DFT results

an isolated pair of neutral Cl and W atoms, lowest electronic state found, relative to the separate atoms / scalar-relativistic Hartree-Fock (remark: not checked against measurements; lacks spin-orbit coupling, which matters here) / interaction energy at a separation of 1.6 Å 9.234 eV / interaction energy at a separation of 1.8 Å 1.730 eV / interaction energy at a separation of 2 Å -1.545 eV